RPBE on r2SCAN geometries run on Cu (Fm-3m), Mo_Cu at the ESF on the (111) plane (remark: not checked against measurements) finished: segregation energy at the site closest to the fault plane (negative = bound) = 0.011 eV, E_seg at the most stable site near the fault, negative for binding = -0.001 eV
HSE06 on r2SCAN geometries (VASP) run on GaP (F-43m), substitutional Be on the Ga site at the (111) intrinsic stacking fault, in the q = -1 charge state (remark: not checked against measurements; uncertain by about 0.005 eV from the potential step across the fault) finished: dopant segregation energy at the site closest to the fault plane, taken from the side of the polar fault with the lower dopant energy, negative values meaning segregation is favored = 0.039 eV, minimum segregation energy over sites near the planar fault, for the side of the polar fault on which the defect has the lower energy, negative if bound to the fault = 0.002 eV
PBEsol on r2SCAN geometries run on GaN (P63mc), Cd replacing Ga at the I_1 fault, (0001) plane,, in the q = -1 charge state (remark: not checked against measurements) finished: dopant segregation energy at the site closest to the fault plane, taken from the side of the polar fault with the lower dopant energy, negative values meaning segregation is favored = 0.063 eV, minimum segregation energy over sites near the planar fault, for the side of the polar fault on which the defect has the lower energy, negative if bound to the fault = 0.001 eV
r2SCAN run on IrAl (Pm-3m), Ti on Al's site at the antiphase boundary on (110), with a shift of 1/2[1-11], after sliding sideways from the ideal structure (remark: not checked against measurements) finished: segregation energy at the site closest to the fault plane (negative = bound) = -0.377 eV
r2SCAN run on Nb (Im-3m), Hf substituting for Nb at the (112) coherent twin boundary, with an in-plane translation away from the ideal structure (remark: not checked against measurements) finished: segregation energy at the site closest to the fault plane (negative = bound) = -0.121 eV
PBEsol on r2SCAN geometries run on Zr (P63/mmc), Au replacing Zr at the I_2 fault, (0001) plane, (remark: not checked against measurements) finished: segregation energy at the site closest to the fault plane (negative = bound) = -0.028 eV, E_seg at the most stable site near the fault, negative for binding = -0.145 eV
r2SCAN run on Ru (P63/mmc), Ni replacing Ru at the I_1 fault, (0001) plane, (remark: not checked against measurements; the reference site may not be converged) finished: segregation energy at the site closest to the fault plane (negative = bound) = -0.154 eV
PBEsol on r2SCAN geometries run on Rh (Fm-3m), Os substituting for Rh at the (111) coherent twin boundary (remark: not checked against measurements) finished: segregation energy at the site closest to the fault plane (negative = bound) = -0.033 eV
PBEsol on r2SCAN geometries run on TiN (Fm-3m), N vacancy at the unstable stacking fault for 1/2[1-10](110) slip (remark: not checked against measurements) finished: segregation energy at the site closest to the fault plane (negative = bound) = 0.074 eV, E_seg at the most stable site near the fault, negative for binding = 0.013 eV
PBEsol on r2SCAN geometries run on AlAs (F-43m), substitutional Zr on the Al site at the (111) intrinsic stacking fault, in the q = +1 charge state (remark: not checked against measurements) finished: dopant segregation energy at the site closest to the fault plane, taken from the side of the polar fault with the lower dopant energy, negative values meaning segregation is favored = -0.075 eV
r2SCAN run on Re (P63/mmc), Ag replacing Re at the I_2 fault, (0001) plane, (remark: not checked against measurements) finished: segregation energy at the site closest to the fault plane (negative = bound) = 0.112 eV, E_seg at the most stable site near the fault, negative for binding = 0.023 eV
HSE06 on r2SCAN geometries run on InN (P63mc), Mg on In's site at the I2 stacking fault on (0001), charge -1 (remark: not checked against measurements) finished: dopant segregation energy at the site closest to the fault plane, taken from the side of the polar fault with the lower dopant energy, negative values meaning segregation is favored = 0.112 eV, minimum segregation energy over sites near the planar fault, for the side of the polar fault on which the defect has the lower energy, negative if bound to the fault = 0.016 eV
r2SCAN (VASP) run on SiC (P63mc), hafnium occupying the silicon site at a fault with the (4,1) stacking sequence on the (0001) plane, 4H polytype, Zhdanov stacking sequence running towards the silicon face, in the 0 charge state (remark: not checked against measurements) finished: segregation energy at the site closest to the fault plane (relative to the bulk cubic site, negative if bound) = 0.205 eV, ΔE_seg (most stable site near the fault vs. bulk cubic site, < 0 if bound) = 0.009 eV
rev-vdW-DF2 run on Ti in place of one Si atom 0.4 Å below the Sc-terminated ScSi(010) surface, axes c < a < b (remark: this method missed its lab check on pure metals; magnetic, but relaxed without spin; reference state: run without spin, though it may be magnetic) finished: segregation energy ΔE_seg referenced to a like site 5.4 Å beneath the surface (negative values favour this site) = -0.31 eV
PBEsol on r2SCAN geometries run on CdTe (F-43m), substitutional I on the Te site at the (111) intrinsic stacking fault, in the q = +1 charge state (remark: not checked against measurements) finished: dopant segregation energy at the site closest to the fault plane, taken from the side of the polar fault with the lower dopant energy, negative values meaning segregation is favored = -0.005 eV, minimum segregation energy over sites near the planar fault, for the side of the polar fault on which the defect has the lower energy, negative if bound to the fault = -0.007 eV
PBEsol on r2SCAN geometries run on AlRu (Pm-3m), Al-site Mo at the (110) generalized stacking fault, at the energy maximum along the [001] slip path, (remark: not checked against measurements; the reference site may not be converged; the straight path's top, though a path that relaxes sideways is lower) finished: segregation energy at the site closest to the fault plane (negative = bound) = 0.787 eV, E_seg at the most stable site near the fault, negative for binding = 0.011 eV
PBEsol on rescaled r2SCAN geometries (VASP) run on GaAs (F-43m), Te substituting for As at the (111) coherent twin boundary, rotational twin, charge state +1 (remark: not checked against measurements; uncertain by about 0.005 eV from the potential step across the fault) finished: dopant segregation energy at the site closest to the fault plane, taken from the side of the polar fault with the lower dopant energy, negative values meaning segregation is favored = -0.033 eV
HSE06 on r2SCAN geometries (VASP) run on Ge (Fd-3m), Tl substituting for Ge at the (111) coherent twin boundary, in the q = -1 charge state (remark: not checked against measurements) finished: segregation energy at the site closest to the fault plane (negative = bound) = -0.031 eV
HSE06 on r2SCAN geometries (VASP) run on InSb (F-43m), substitutional Sc on the In site at the (111) intrinsic stacking fault, in the q = 0 charge state (remark: not checked against measurements) finished: segregation energy at the site closest to the fault plane (negative = bound) = -0.062 eV
RPBE on r2SCAN geometries run on Ag (Fm-3m), S on Ag's site at the top of the slip by 1/6[11-2] on (111) (remark: not checked against measurements) finished: segregation energy at the site closest to the fault plane (negative = bound) = -0.067 eV
r2SCAN (VASP) run on Al (Fm-3m), In substituting for Al at the (111) coherent twin boundary (remark: not checked against measurements) finished: segregation energy at the site closest to the fault plane (negative = bound) = -0.049 eV
PBEsol on rescaled r2SCAN geometries (VASP) run on Si (P63/mmc), interstitial Cu at the I3 (T2) stacking fault on (0001), in the q = +1 charge state (remark: not checked against measurements) finished: energy of segregation to the preferred site within or next to the fault (negative when segregation is favored) = -0.090 eV
BEEF-vdW on rescaled rev-vdW-DF2 geometries run on one aluminum atom incorporated substitutionally on the titanium sublattice 1.3 Å beneath the C49-TiSi2(021) surface terminated by silicon, axes a < c < b, Al relaxes off the site (remark: the same calculation in rev-vdW-DF2 missed its lab check on pure metals; the real surface would probably be partly covered by its own adatoms; reference state: metastable, as a structure with a displaced host atom lies lower) finished: segregation energy ΔE_seg referenced to a like site 4.5 Å beneath the surface (negative values favour this site) = -1.12 eV
RPBE on r2SCAN geometries run on RhAl (Pm-3m), Ta on Al's site at the antiphase boundary on (110), with a shift of 1/2[1-11], after sliding sideways from the ideal structure (remark: not checked against measurements) finished: segregation energy at the site closest to the fault plane (negative = bound) = -0.829 eV